Calculated properties

With r²SCAN+SOC, we obtain for ZrTiTa2Mo6 [Amm2] (ε_biax = -0.5% in the (001) plane) a D(E) averaged from about 0.2 eV below to about 0.2 eV above E_F of 0.825 states/eV per atom.
With DFT-r2SCAN, we obtain for GaAl4N5 [I4/m] (under uniaxial strain of +1.5% in the [001] direction) a volume of 8.5 Å3/atom.
With DFT-r2SCAN, we obtain for CaRh3InGe [P-6m2] a D(E) averaged from about 0.2 eV below to about 0.2 eV above E_F of 0.520 states/eV per atom, a polarization-averaged intraband plasma energy of 5.280 eV, a Drude plasma frequency for light polarized in the basal plane of 2.816 eV, an intraband plasma energy for polarisation parallel to the c axis of 8.232 eV, a direction-averaged resistivity scaling figure of merit (ρ_0λ) of 12.34 10⁻¹⁶ Ω m² and a bulk resistivity × MFP, basal plane of 31.65 10⁻¹⁶ Ω m².
With DD-r²SCANH, we obtain for ScGa2N3 [Cmc2_1] a computed minimum direct energy gap of 4.139 eV.
Calculations on AgCuIn2S4 [I-42m] with DFT-r2SCAN yield a directionally averaged hole effective mass (harmonic mean) of 0.228 m_0, a Hill shear modulus of 20.95 GPa, a VRH-averaged elastic modulus E of 56.95 GPa, a stiffness matrix element C11 of 85.05 GPa and a stiffness matrix element C12 of 62.19 GPa.
With DFT-r2SCAN, we obtain for Na2CdI4 [Cmmm] a cell parameter a of 9.179 Å, a cell parameter along the b axis of 12.78 Å, a c-axis lattice parameter of 4.412 Å, a ρ_calc of 4.273 g/cm3, a mean nearest-neighbor separation of 3.078 Å and an average distance between Na and its 6 nearest neighbours of 3.192 Å.
With DFT-PBEsol, we obtain for YSeF (yttrium selenide fluoride) [P4/nmm] (remark: doubtful) an ε(0) of 17.0.
Calculations on LiI (lithium iodide) [P-3m1] (under uniaxial strain of -1% in the [1-100] direction) with vdW-DF2 yield an E(ε) − E(0) of 0.158 meV per atom and a uniaxial stress σ (positive in tension) of -0.136 GPa.